First-principles data

According to HSE, C7H9LiO9S (space group P-1) has a calculated Eg (direct) of 4.01 eV and a calculated SOC-corrected band gap of 4.01 eV.
According to HSE, C₁₀H₁₀Cl₂CoN₂O₂ (space group C2/c) has a calculated Eg (direct) of 4.02 eV.
At the HSE level, Ba₃Gd₂IrO₉ (space group P-3m1) shows a calculated Eg (direct) of 1.71 eV.
According to HSE, Cs₃Mg₂GeBr₉ (space group P-3m1) has a calculated Eg (direct) of 3.84 eV and a calculated SOC-corrected band gap of 3.21 eV.
At the HSE level, CsPb2MnCl8 (space group P-1) shows a calculated Eg (direct) of 2.11 eV and a calculated SOC-corrected band gap of 2.06 eV.
According to HSE, NaGdHgF₆ (space group P3) has a calculated Eg (direct) of 5.58 eV and a calculated SOC-corrected band gap of 5.18 eV.
At the HSE level, Cs4Mg2PbSn (space group Amm2) shows a calculated Eg (direct) of 0.52 eV, a calculated SOC-corrected band gap of 0.45 eV and a calculated spin-orbit-corrected direct band-gap energy of 0.52 eV.
At the HSE level, NaTmBr₄ (space group P2/m) (remark: 4f levels left out) shows a calculated Eg (direct) of 4.54 eV.
At the HSE level, K₂MgGeSe₄ (space group I-42m) shows a calculated Eg (direct) of 2.97 eV and a calculated SOC-corrected band gap of 2.81 eV.
According to HSE, LiTl₂MnBr₅ (space group Cmc2₁) has a calculated Eg (direct) of 3.72 eV and a calculated SOC-corrected band gap of 2.97 eV.
At the HSE level, ErAuO₃ (space group P2₁/m) (remark: 4f levels left out) shows a calculated Eg (direct) of 2.72 eV, a calculated SOC-corrected band gap of 2.68 eV and a calculated spin-orbit-corrected direct band-gap energy of 2.78 eV.
According to GW (G0W0 from r²SCAN), β-Co₂As₂O₇ has a calculated Eg (direct) of 3.41 eV, a calculated SOC-corrected band gap of 3.41 eV, a Z(VBM) of 0.69 and a Z_CBM of 0.81.
At the HSE level, trigonal Mg₃As₂ shows a calculated Eg (direct) of 1.73 eV and a calculated SOC-corrected band gap of 1.51 eV. Experiment gives Mg3As2 (cubic, Ia-3) a band gap of 2.6 eV.
According to HSE, K₂ZrRe₂N₆ (space group C2/m) has a calculated Eg (direct) of 2.07 eV, a calculated SOC-corrected band gap of 1.40 eV and a calculated spin-orbit-corrected direct band-gap energy of 2.04 eV.
At the HSE level, KVO₂(SO₄)·H₂O (space group P2₁2₁2₁) shows a calculated Eg (direct) of 3.08 eV and a calculated SOC-corrected band gap of 3.08 eV.
At the HSE level, CsRb₂F₃ (space group Immm) shows a calculated Eg (direct) of 7.31 eV and a calculated SOC-corrected band gap of 7.29 eV.
At the HSE level, InIrO₄ (space group P2/c) shows a calculated Eg (direct) of 0.81 eV.
According to HSE, BaNiRu₂O₈ (space group C2/m) has a calculated Eg (direct) of 2.14 eV.
According to HSE, HgSnBrCl (space group Pm) has a calculated Eg (direct) of 2.01 eV, a calculated SOC-corrected band gap of 1.51 eV and a calculated spin-orbit-corrected direct band-gap energy of 1.88 eV.
At the HSE level, BaSnSiS₄ (space group P2₁/m) shows a calculated Eg (direct) of 2.56 eV, a calculated SOC-corrected band gap of 2.43 eV and a calculated spin-orbit-corrected direct band-gap energy of 2.53 eV.
According to HSE, Sr₂CuO₂ICl (space group I4mm) has a calculated Eg (direct) of 2.68 eV and a calculated SOC-corrected band gap of 2.68 eV.
According to GW (G0W0 from r²SCAN), olivine-type CaYGaO4 (space group Pnma) has a calculated Eg (direct) of 6.17 eV, a Z(VBM) of 0.78, a Z_CBM of 0.85, a calculated SOC-corrected band gap of 6.16 eV and a calculated spin-orbit-corrected direct band-gap energy of 6.16 eV.
At the HSE level, NaLiPr₂Te₄ (space group P2/m) (remark: 4f levels left out) shows a calculated Eg (direct) of 1.53 eV, a calculated SOC-corrected band gap of 1.27 eV and a calculated spin-orbit-corrected direct band-gap energy of 1.27 eV.
At the HSE level, C₁₀H₆O₄N₄ (space group Fmmm) shows a calculated Eg (direct) of 2.96 eV and a calculated SOC-corrected band gap of 2.95 eV.
At the r²SCAN level, CaLuIO₆ (space group P-31c) shows a calculated Eg (direct) of 3.42 eV and a calculated SOC-corrected band gap of 3.21 eV.
According to HSE, Na2HgNiF7 (space group Imma) has a calculated Eg (direct) of 3.34 eV and a calculated SOC-corrected band gap of 3.27 eV.
According to HSE, TiBr₃ (space group P-1) has a calculated Eg (direct) of 2.39 eV.
At the HSE level, C₁₂H₃₂CuF₂N₄O₄ (space group P-1) shows a calculated Eg (direct) of 4.84 eV.
At the r²SCAN level, RbPb (space group I4₁/acd) shows a calculated Eg (direct) of 0.89 eV and a calculated SOC-corrected band gap of 0.71 eV.
According to r²SCAN+rVV10, K₃NdAc₂Se₆ (space group C2/m) (remark: 4f levels left out) has a calculated Eg (direct) of 2.69 eV, a calculated SOC-corrected band gap of 2.42 eV and a calculated spin-orbit-corrected direct band-gap energy of 2.56 eV.
According to HSE, CsNaWS₄ (space group P2₁/m) has a calculated Eg (direct) of 2.82 eV, a calculated SOC-corrected band gap of 2.65 eV and a calculated spin-orbit-corrected direct band-gap energy of 2.82 eV.
According to r²SCAN, CaCu₂F₈ (space group I422) has a calculated Eg (direct) of 1.90 eV.